compound	space group	system	method	average volume per atom [Å3/atom]
trigonal Ag2InGaS4	P-3m1	-	HSE06	22
Y3ScO6	R-3	+4.5% uniaxial strain along [0001]	r²SCAN	14
orthorhombic KAgF2	Pmma	-	r²SCAN	16
tetragonal CaAl2Te4	I422	+3% biaxial strain in the (110) plane	r²SCAN	34